The recoil ejection of As from the surface of pristine GaAs(110) (single trajectory, 10.06 eV given to the As on top of the slab (3 As-Ga bonds to the surface), directed 50° off the outward normal along a random unobstructed azimuth, 1.35 nm² lateral cell, 0 K) was studied in r²SCAN molecular dynamics, where its As rise (t = 139.68 fs) equals 3.50 angstrom and its As rise (t = 175.7 fs) equals 4.03 angstrom.